| compound | space group | case | theory | remark | result |
|---|---|---|---|---|---|
| CuAu-type In₀.₅Ga₀.₅P | - | +0.75% uniaxial strain along [110] | DFT-PBEsol | - | atomic volume 23 A^3/atom |
| rhombohedral ordered Na₀.₅Li₀.₅NbO₃ | R3, #146 | - | HSE06@PBE | - | calculated smallest valence-to-conduction band gap at the same k-point 5.161 eV |
| Ag6V2O7 | P2/c | - | PBE+U | - | max. atomic spin moment ms 0.000 Bohr magnetons |
| WMoO6 | P4/n | - | DFT-PBEsol | doubtful: it includes the strain energy of another functional's geometry | formation energy from the elements -2.1 eV atom⁻¹ |